Calculations on NbNi (P4/mmm) (on the lattice of VNi) with r²SCAN yield a DOS within ~0.2 eV of E$_F$ of 0.595 states/eV per atom, a mean Fermi speed of 5.893 10⁵ m/s and a maximum local spin moment of 0.000 Bohr magnetons.

Calculations on L12 TiRh$_3$ (-1.5% uniaxial strain along [111]) with r²SCAN yield a DOS within ~0.2 eV of E$_F$ of 0.843 states/eV per atom, a mean Fermi speed of 4.355 10⁵ m/s, a strain energy of 4.456 meV atom⁻¹ and a tension-positive uniaxial stress of -6.902 GPa.

With HSEsol+SOC, we obtain for Ba$_2$SrAg (P4mm) (on the lattice of Ba2SrZn) a DOS within ~0.2 eV of E$_F$ of 0.904 states/eV per atom and a mean Fermi speed of 3.002 10⁵ m/s.

With LDA, we obtain for AlAsSiO (P4/nmm) a DOS within ~0.2 eV of E$_F$ of 0.254 states/eV per atom.

With r²SCAN+rVV10, we obtain for Mo$_4$GeSn$_3$ (P$\bar{6}$m2) a DOS within ~0.2 eV of E$_F$ of 0.620 states/eV per atom.

With MS-B86bl, we obtain for SnGe$_5$ (P3m1) (at 3 GPa) a DOS within ~0.2 eV of E$_F$ of 0.036 states/eV per atom.

With WC, we obtain for Ti$_2$AlN MAX phase (+2% uniaxial strain along [1-100]) a DOS within ~0.2 eV of E$_F$ of 0.476 states/eV per atom.

With SOGGA, we obtain for Ta$_4$AlC$_2$As (P$\bar{6}$m2) a DOS within ~0.2 eV of E$_F$ of 0.344 states/eV per atom.